Calculated properties

Compound	Space group	Functional	Theoretical direct gap Eg^dir [eV]	Theoretical SOC-corrected band gap [eV]
C34H30N4O12	P-1	hybrid DFT (HSE06)	2.53	2.45